TASK predicts that interstitial C near the interface of SiO<sub>2</sub> on the polar faces of 4H-SiC (0.6 Å into the amorphous SiO2 from interface 2, the C face, (000-1), of 4H-SiC against SiO2, bonded to 1 C + 2 O at charge +2, bonded to 1 C + 1 H + 1 O + 1 Si at charge -2) (remark: one site in one model; shallow levels aren't counted; includes a wider rearrangement of the stack) has a stable charge with the Fermi level at the VBM of 4H-SiC of 2 e and a stable charge with the Fermi level at the CBM of 4H-SiC of 0.00 e.